First-principles data

With SevenNet-l3i5 (machine-learned potential), we obtain for Ca4 Cl1 I1 N2 in R-3m, rhombohedral an arithmetic mean of the Voigt and Reuss shear moduli of 28.72 GPa, an E_VRH of 73.50 GPa, a stiffness matrix element C11 of 101.0 GPa, a stiffness matrix element C12 of 40.51 GPa, a stiffness matrix element C13 of 28.25 GPa and a stiffness matrix element C33 of 104.1 GPa.